First-principles data

A pair made of Zr on the Si site and S on the O site (Zr_Si–S_O) in quartz (silicon(IV) oxide) (P3_221) (charge +1, spin 1/2, about C1 symmetry, nucleus: O with 1 Si at 1.61 Å and 1 Zr at 1.90 Å, 2.91 Å from the atom with the most spin) was studied in DD-PBE0 on HSE06 geometries, where its ¹⁷O isotropic hyperfine coupling constant equals -4.57 MHz, its ¹⁷O anisotropic hfi parameter (A∥ − a)/2 equals -2.53 MHz, its ¹⁷O quadrupole coupling constant equals -2.90 MHz and its spin density integrated over the atom's Voronoi cell equals 0.015 electrons.

Within HSE06 on r2SCAN geometries, an O atom (bonded to 3 In; 2.53 Å from the defect) at an O vacancy holding two H (charge 0; as two H on metals; the missing O was bonded to 1 In, 1 Ga and 2 Zn; nearest metals Ga at 1.6 Å, Zn at 1.9 Å, In at 2.5 Å, Zn at 2.7 Å and Zn at 3.4 Å) in amorphous In-Ga-Zn oxide (In:Ga:Zn = 4:2:3) (remark: such values missed their lab check; a learned potential made the glass; the sign means little, as η is near 1) is found to have a ¹⁷O quadrupole coupling C_Q (eQV_zz/h) of -4.39 MHz.

Within rev-vdW-DF2, the reaction SiHCl3* → SiHCl2* + Cl* on Si-terminated tetragonal MoSi2(112) precovered with 14.5 F per nm² (1.24 nm² cell) (remark: this method missed its lab check on clean surfaces' barriers; the layer has a lower arrangement that the search missed; the surface itself rearranges; the layer rearranges into a higher form than its reference, and a lower one may exist; may include a further rebuilding of the surface) is found to have an apparent activation energy relative to the gas-phase reactant of 2.79 eV and a ΔΔE_TS (covered − clean, each vs. gas phase) of 2.63 eV.

the gas-phase reaction Ru(acac)2(CO)2 + C6H5OH → Ru(OC6H5)(acac)(CO)2 + Hacac (second reactant: a molecular model of a phenolic hydroxyl; surface modeled: an oxidised carbon mask, or a resist; Hacac: acetylacetone (enol), acac: acetylacetonate) was studied in PW6B95-D3(BJ)//ωB97X-D3(BJ) (remark: not checked against measurements; the saddle lies below the separated products), where its 298 K activation enthalpy for the singlet channel measured from the separated-reactant asymptote equals 9.3 kJ/mol.